DFT results

compound; symmetry; theory; onset of direct absorption at 1 per μm [eV]; theoretical onset above band gap [eV]; onset of direct absorption at 10 per μm [eV]; direct absorption at 589 nm [per μm]; efficiency of an ideal solar cell 0.5 μm thick by direct absorption [%]
V2PuCaO8; I-4m2, No. 119; r2SCAN shifted to the HSE06 gap; 3.28; 0.01; 3.41; 0.00; 2.3
Ca3HfSi2O9; P21/c; r2SCAN shifted to the HSE06 gap; 6.72; 0.29; 7.21; 0.00; 0.0
K4GaCl5; I4/m; r2SCAN+rVV10 shifted to the HSE06 gap; 4.46; 0.01; 4.46; 0.00; 0.0
barium diiodide; P-62m, No. 189; r2SCAN+rVV10 shifted to the HSE06 gap; 4.66; 0.78; 5.14; 0.00; 0.0
TlBiZn2Cl8; R-3; r2SCAN shifted to the HSE06 gap+SOC; 3.51; 0.04; 3.76; 0.00; 1.2
ordered Mg0.5Zn0.5Se0.5S0.5; P3m1, No. 156; r2SCAN shifted to the HSE06 gap; 3.12; 0.03; 4.09; 0.00; 3.3
NaBi3O4I2; Amm2; r2SCAN shifted to the HSE06 gap; 3.12; 0.44; 3.73; 0.00; 2.8
Ca2P2O7·2H2O; P-1; r2SCAN shifted to the HSE06 gap; 7.84; 0.78; 8.75; 0.00; 0.0